Computed values

PET-OMAD-S (machine-learned potential) gives a Si_{Al} center (site 2 of 5) in monoclinic In2Al5As7 (Cm, No. 8) (site fraction 1/15) a substitutional energy of 0.91 eV.

LDA predicts that InAlSe2 (Pnma) (remark: doubtful: it includes the strain energy of another functional's geometry) has a formation energy per atom of -0.61 eV per atom.

HISS gives the (11-20) surface plane of rhombohedral Ta3TiC4 (R-3m, No. 166) (6.2 Å thick film) (remark: doubtful: it includes the strain energy of another functional's geometry) a surface energy σ of 3.98 J/m^2.

PBEsol predicts that the (10-10) surface plane of trigonal HfNiAuAl (P-3m1, No. 164) (7.3 Å thick film) has an E_vac − EF of 4.20 eV.

r2SCAN predicts that a Sb_{Ti} center in tetragonal Ti2Rh (I4/mmm, No. 139) (5.56% Sb doping) has a DOS near EF (about ±0.4 eV) of 0.596 states/eV per atom.

PET-OMAD-S (machine-learned potential) predicts that an Y_{Bi}^0 center in orthorhombic YGeBi (Cmcm, No. 63) (relative to the pure elements, supercell of 30 atoms) has a defect formation energy of 0.04 eV.

r2SCAN+D3(BJ)+SOC gives a Zr_{i}^0 center in trigonal K3ZrNb2O9 (P-3m1, No. 164) (supercell of 30 atoms) a DOS near EF (about ±0.4 eV) of 0.222 states/eV per atom.

N12 gives a neutral Mg vacancy (11-fold site) in BaMg6Ag4 (P-6m2) (33-atom cell, from the pure elements) (remark: doubtful: it includes the strain energy of another functional's geometry) a defect formation energy of 1.33 eV.

PBEsol predicts that tetragonal VIr2Zn (P4/mmm, No. 123) has a DOS near EF (about ±0.4 eV) of 0.740 states/eV per atom.

PBEsol predicts that the (110) surface plane of cubic TiCoNiZn (F-43m, No. 216) (4.1 Å thick film) has a surface energy σ of 2.06 J/m^2.

MACE-MPA-0+D3(BJ) (machine-learned potential) predicts that Al substituting for Sb in Sb2Se2Te (R-3m) (1 in 26) has a substitutional energy of -0.76 eV.

r2SCANh predicts that a P_{Hg} center in stannite-type Cu2HgGeS4 (site fraction 1/4) (remark: doubtful: the run may have ended in a false, metastable or unconverged electronic or spin state) has a calculated E_gap (HOMO-LUMO) of 0.000 eV, a total spin moment ms of the cell of 0.500 Bohr magnetons and a highest spin magnetic moment among all atomic sites of 0.176 Bohr magnetons.